First-principles data

(cyclopentadienyl)tris(dimethylamido)hafnium adsorbed on a full inhibitor layer of acetic acid (bound by AcOH → C2H3O2* + ½ H2; 7.6 per nm²) on bare Ru(0001) (1.57 nm² cell) was studied in r²SCAN+rVV10, where its shortest H···H distance between the molecule and an inhibitor equals 2.24 angstrom, its Δz of the precursor's Hf from the undisturbed layer's top heavy atom, positive above it equals 4.4 angstrom and its net Bader charge on the adsorbed molecule equals 0.01 e. Bis(cyclopentadienyl)dimethylhafnium adsorbed on a full inhibitor layer of butanal (bound by butanal → C4H7O* + ½ H2; 4.0 per nm²), less one molecule per cell, on bare W(110) (1.48 nm² cell) was studied in r²SCAN+rVV10, where its shortest H···H distance between the molecule and an inhibitor equals 2.09 angstrom, its Δz of the precursor's Hf from the undisturbed layer's top heavy atom, positive above it equals 1.5 angstrom and its net Bader charge on the adsorbed molecule equals -0.01 e. (diisopropylamino)silane adsorbed on a full inhibitor layer of butanethiol (bound by BuSH → C4H9S* + ½ H2; 6.1 per nm²), less one molecule per cell, on clean Cu(111) surface (1.48 nm² cell) was studied in r²SCAN+rVV10, where its shortest H···H distance between the molecule and an inhibitor equals 2.19 angstrom, its Δz of the precursor's Si from the undisturbed layer's top heavy atom, positive above it equals 2.9 angstrom and its net Bader charge on the adsorbed molecule equals 0.01 e.